Computed values

## α-quartz SiO2(10-10) with 7.6 vicinal silanols per nm², etch step (*O)Si(OH)3 + H2O(g) → *OH + Si(OH)4(g) (H2O breaking the last Si-O back bond, with a neighbouring group of the surface as the proton's relay; once the site has reacted with 2 H2O), 1.31 nm² cell
HSE06-D3(BJ)//r²SCAN+rVV10 results
remark: not checked against measurements
initial-state adsorption energy E_ad (negative for binding): -0.77 eV
overall reaction energy (isolated reactants to isolated products): 0.89 eV
reaction energy from separated reactants to separated products at the most favorable site found: 0.82 eV
reaction energy ΔE_r (free reactants to adsorbed products, desorption excluded): -0.25 eV
desorption energy of the gas-phase product: 1.14 eV